Calculated properties

[r²SCAN] BaSb2O6 in P-31m: elongation of the equilibrium shape = 1, flatness of the equilibrium shape = 1.29, mean surface energy of the equilibrium shape = 0.88 J/m², formation energy of a 5 nm particle = -1.961 eV per atom, sphericity of the equilibrium shape = 0.92